First-principles data

Crystal; System; Functional; Remark; Binding energy (positive if bound) relative to interstitial H 5.1 Å into the amorphous Al2O3 (Fermi level at the VBM of GaN) [eV]; Binding energy (positive if bound) relative to interstitial H 5.1 Å into the amorphous Al2O3 (Fermi level at mid-gap of GaN) [eV]
(V_O + H) near the interface of GaN(0001) with overlying Al₂O₃; 1.1 Å into the amorphous Al2O3 from interface 2, the N face, (000-1), of GaN against Al2O3; r2SCAN; "one site in one model; the defect moves or rebonds away from this site; a lower structure may be missing; the passivant doesn't stay bonded at the defect; its depth differs with its charge; includes a wider rearrangement of the stack; not checked against measurements"; -1.76; -1.76